With r2SCAN, we obtain for monoclinic Sc<sub>6</sub>Ge<sub>2</sub>As<sub>3</sub>Te [C2/m, #12] a mean Bader charge (Sc) of 1.62 e, a mean Bader charge (Ge) of -1.68 e, a mean Bader charge (As) of -1.70 e and a mean Bader charge (Te) of -1.27 e. With r²SCAN+rVV10, we obtain for monoclinic Rb<sub>2</sub>YBiS<sub>4</sub> [P2/m, #10] a hole mass (along a) of 0.33 m_e, a hole mass (along b) of 2.2 m_e and a hole mass (normal to the ab plane) of 3.6 m_e.